First-principles data

We ran r²SCAN on layered hexagonal (held flat) AlN with Sc on 25% of the cation sites (clamped to the wurtzite phase's (0001) plane at +2% biaxial strain, one quasi-random Al36Sc12N48 cell) (remark: the same calculation in HSE06 missed its lab check) and found that its calculated band gap E$_{g}$ (counting any defect levels) is 2.06 eV.
When layered hexagonal GaN, held flat (at its own relaxed lattice constants) is calculated with r²SCAN (remark: the same calculation in HSE06 missed its lab check), the calculated band gap E$_{g}$ is 1.88 eV.
When HfO$_{2}$:Ca (Pca2₁, 3.12% cation-site substitution, 1.56% of O sites vacant for charge balance) (film orientation (111), biaxial strain 0%, one Hf$_{31}$CaO$_{63}$ SQS, switching path: uniform, polar ↔ spacer layer swap) is calculated with HSE06 on r2SCAN+rVV10 geometries (remark: another path to the same state is lower), the calculated band gap E$_{g}$ (at the transition state) is 5.43 eV.
When Pca2₁ HfO$_{2}$ (film constrained in plane to the (111) net of the polar phase, biaxially strained by 0%, in its own energetically favored orientation) is calculated with HSE06 on r2SCAN+rVV10 geometries (remark: not checked against measurements), the calculated band gap E$_{g}$ is 6.14 eV.
We ran HSE06 on r2SCAN+rVV10 geometries on antipolar orthorhombic (Pbca) Hf0.5Zr0.5O2 with Ce on 37.5% of the cation sites (stress-free, one quasi-random Ce12Hf10Zr10O64 cell) (remark: not checked against measurements) and found that its calculated band gap E$_{g}$ (counting any defect levels) is 3.70 eV.
When Yb-doped wurtzite AlN with Yb on 4.17% of cation sites (no applied stress, one SQS realization with cell contents Al$_{46}$Yb$_{2}$N$_{48}$) is calculated with HSE (remark: this method missed its lab check; 4f levels left out), the calculated band gap E$_{g}$ (counting any defect levels) is 5.44 eV.
When anatase TiO$_{2}$:N,F (1 N and 1 F at O sites, 8-formula-unit cell) (lowest arrangement found, stress-free, space group Cmm2) is calculated with DD-PBE0 on r2SCAN+rVV10 geometries (remark: not checked against measurements), the calculated band gap E$_{g}$ is 2.72 eV.
When Sr:ZrO$_{2}$ in the antipolar Pbca phase, 3.12 cation% Sr, with compensating V_O on 1.56% of O sites (in-plane lattice fixed to the polar phase's (111) plane at -1% biaxial strain, most stable orientation of this phase, one Zr$_{31}$SrO$_{63}$ special quasirandom structure) is calculated with HSE06 on r2SCAN+rVV10 geometries (remark: not checked against measurements), the calculated band gap E$_{g}$ (counting any defect levels) is 5.38 eV.
When polar orthorhombic (Pca21) ZrO2 with Ni on 3.12% of the cation sites and compensating vacancies on 1.56% of the O sites (stress-free, one quasi-random Zr31NiO63 cell) is calculated with GGA-PBEsol (remark: not checked against measurements), the calculated band gap E$_{g}$ (counting any defect levels) is 1.19 eV.
When In-doped wurtzite Al$_{0.67}$Sc$_{0.33}$N with In on 8.33% of cation sites (stress-free, single Al$_{28}$Sc$_{16}$In$_{4}$N$_{48}$ special quasirandom structure, collective polarization reversal through the hexagonal-BN-like intermediate) is calculated with HSE06 on r2SCAN+rVV10 geometries, the calculated band gap E$_{g}$ (at the transition state) is 3.03 eV.
We ran HSE06 on r2SCAN+rVV10 geometries on polar orthorhombic (Pca21) ZrO2 with Zn on 3.12% of the cation sites and compensating vacancies on 1.56% of the O sites (stress-free, one quasi-random Zr31ZnO63 cell, uniform polarization reversal with the polar and spacer layers swapping roles) and found that its calculated band gap E$_{g}$ (at the transition state) is 5.29 eV.
When Hf$_{0.5}$Zr$_{0.5}$O$_{2}$:Al (Pca2₁, 12.5% cation-site substitution, 3.12% of O sites vacant for charge balance) ((001) film, 0% epitaxial strain, one Hf$_{14}$Zr$_{14}$Al$_{4}$O$_{62}$ SQS supercell) is calculated with HSE06 on r2SCAN+rVV10 geometries (remark: not checked against measurements; a more distorted form of the stress-free polar phase is lower), the calculated band gap E$_{g}$ (counting any defect levels) is 4.92 eV.
When wurtzite Al$_{0.67}$Sc$_{0.33}$N:Hf with 6.25% cation-site substitution and 2.08% of cation sites vacant for charge compensation (no applied stress, one SQS realization with cell contents Al$_{28}$Sc$_{16}$Hf$_{3}$N$_{48}$) is calculated with HSE (remark: this method missed its lab check), the calculated band gap E$_{g}$ (counting any defect levels) is 3.74 eV.
We ran GGA-PBEsol on layered hexagonal (held flat) AlN with Ca on 12.5% of the cation sites and Ge on 12.5% of the cation sites (stress-free, one quasi-random Al36Ca6Ge6N48 cell) (remark: the same calculation in HSE06 missed its lab check) and found that its calculated band gap E$_{g}$ (counting any defect levels) is 1.49 eV.
We ran HSE06 on r2SCAN+rVV10 geometries on wurtzite AlN with Zr on 18.8% of the cation sites and compensating vacancies on 6.25% of the cation sites (stress-free, one quasi-random Al36Zr9N48 cell, lowest unconstrained path found for polarization reversal in 48 formula units) and found that its calculated band gap E$_{g}$ (at the transition state) is 3.86 eV.
When rutile TiO2 with 1 Lu for Ti and 1 F for O in 8 formula units (lowest arrangement found, stress-free, space group Imm2) is calculated with HSE06 on r2SCAN+rVV10 geometries (remark: not checked against measurements; 4f levels left out), the calculated band gap E$_{g}$ is 3.69 eV.
When a (001) superlattice of rutile TiO2 and ZrO2 (5 and 1 cation planes in turn, stress-free, space group Cmcm) is calculated with r2SCAN+rVV10 (remark: not checked against measurements; the rutile cell can't hold a distortion that may lower it), the calculated band gap E$_{g}$ is 2.40 eV.
When polar orthorhombic (Pca21) Hf0.75Zr0.25O2 with La on 6.25% of the cation sites and compensating vacancies on 1.56% of the O sites (stress-free, one quasi-random Hf23Zr7La2O63 cell) is calculated with HSE (remark: not checked against measurements), the calculated band gap E$_{g}$ (counting any defect levels) is 5.12 eV.
We ran GGA-PBEsol on (In, Nb):ZrO$_{2}$, antipolar orthorhombic Pbca, In/(all cations) = 6.25%, Nb/(all cations) = 6.25% (no applied stress, one SQS realization with cell contents Zr$_{28}$In$_{2}$Nb$_{2}$O$_{64}$) (remark: not checked against measurements) and found that its calculated band gap E$_{g}$ (counting any defect levels) is 3.21 eV.
When polar orthorhombic (Pca21) ZrO2 with Y on 6.25% of the cation sites and compensating vacancies on 1.56% of the O sites ((111) film at 0% biaxial strain, one quasi-random Zr30Y2O63 cell, uniform polarization reversal through the tetragonal structure) is calculated with HSE06 on r2SCAN+rVV10 geometries, the calculated band gap E$_{g}$ (at the transition state) is 5.16 eV.
We ran DD-PBE0 on r2SCAN+rVV10 geometries on Si-substituted rutile TiO$_{2}$ (2 Si_Ti per 8-f.u. cell) (stress-free monoclinic Cm structure, one SQS configuration) (remark: not checked against measurements) and found that its calculated band gap E$_{g}$ is 3.31 eV.
We ran HSE06 on r2SCAN+rVV10 geometries on layered hexagonal (held flat) Al0.75Sc0.25N with Ti on 12.5% of the cation sites and compensating vacancies on 4.17% of the cation sites (stress-free, one quasi-random Al28Sc12Ti6N48 cell) (remark: this method missed its lab check) and found that its calculated band gap E$_{g}$ (counting any defect levels) is 2.44 eV.
We ran r²SCAN on (Mg, Hf)-codoped AlN in the rocksalt structure (8.33% and 8.33% of cation sites, respectively) (no applied stress, one SQS realization with cell contents Al$_{40}$Mg$_{4}$Hf$_{4}$N$_{48}$) (remark: the same calculation in HSE06 missed its lab check) and found that its calculated band gap E$_{g}$ (counting any defect levels) is 2.68 eV.
When α-PbO2-type TiO2 with 2 Ce for Ti in 8 formula units (one quasi-random cell, stress-free, space group Pc) is calculated with HSE06 on r2SCAN+rVV10 geometries (remark: not checked against measurements; the α-PbO2-type cell is partly reconstructed; the α-PbO2-type cell's phonons weren't tested), the calculated band gap E$_{g}$ is 3.68 eV.
We ran LDA on monolayer SnTe in the SnS structure (+4% armchair strain, transverse lattice parameter fixed, optimized from a polar starting geometry) (remark: not checked against measurements) and found that its calculated band gap E$_{g}$ is 0.52 eV.
We ran LDA on layered hexagonal Al$_{0.67}$Sc$_{0.33}$N doped with 16.7 cat% La, held flat (no applied stress, one SQS realization with cell contents Al$_{24}$Sc$_{16}$La$_{8}$N$_{48}$) (remark: the same calculation in HSE06 missed its lab check) and found that its calculated band gap E$_{g}$ (counting any defect levels) is 1.18 eV.
When monoclinic (P21/c) ZrO2 with Gd on 6.25% of the cation sites and compensating vacancies on 1.56% of the O sites (clamped to the polar phase's (001) plane at +3% biaxial strain, in its own lowest orientation, one quasi-random Zr30Gd2O63 cell) is calculated with HSE06 on r2SCAN+rVV10 geometries (remark: not checked against measurements; 4f levels left out), the calculated band gap E$_{g}$ (counting any defect levels) is 5.20 eV.
We ran LDA on monoclinic P21/c Hf$_{0.5}$Zr$_{0.5}$O$_{2}$ with 6.25% cation-site Eu doping and 1.56% of O sites vacant for charge compensation (no applied stress, one SQS realization with cell contents Hf$_{15}$Zr$_{15}$Eu$_{2}$O$_{63}$) (remark: not checked against measurements; 4f levels left out) and found that its calculated band gap E$_{g}$ (counting any defect levels) is 3.50 eV.
When Lu-doped wurtzite GaN with Lu on 33.3% of cation sites (stress-free, single Ga$_{32}$Lu$_{16}$N$_{48}$ special quasirandom structure, collective polarization reversal through the hexagonal-BN-like intermediate) is calculated with HSE06 on r2SCAN+rVV10 geometries, the calculated band gap E$_{g}$ (at the transition state) is 2.27 eV.
We ran r²SCAN on non-polar orthorhombic (Pbcn) HfO2 with Si on 6.25% of the cation sites, with the dopants filling adjacent cation planes in turn, normal to the polar phase's c axis (Hf$_{30}$Si$_{2}$O$_{64}$ cell at its equilibrium lattice parameters) (remark: not checked against measurements) and found that its calculated band gap E$_{g}$ (counting any defect levels) is 4.82 eV.
We ran HSE06 on r2SCAN+rVV10 geometries on Pca21-phase ZrO$_{2}$ with tin on 6.25% of its cation sites and charge-uncompensated vacancies on 1.56% of its O sites (mechanically free, single SQS configuration Zr$_{30}$Sn$_{2}$O$_{63}$, uniform polarization flip, spacer layers turn polar and polar layers turn into spacers) and found that its calculated band gap E$_{g}$ (at the transition state) is 3.58 eV.
We ran HSE06 on r2SCAN+rVV10 geometries on tetragonal (P42/nmc) HfO2 with La on 3.12% of the cation sites and Nb on 3.12% of the cation sites (stress-free, one quasi-random Hf30LaNbO64 cell) (remark: not checked against measurements; the tetragonal cell is distorted, and is tetragonal only on average) and found that its calculated band gap E$_{g}$ (counting any defect levels) is 4.68 eV.